compound; space group; functional; density of states within about 0.2 eV of the Fermi level [states/eV per atom]; mean Fermi velocity [10⁵ m/s]
RuPt₃; P4/mmm, No. 123; PBEsol+SOC; 1.247; 3.343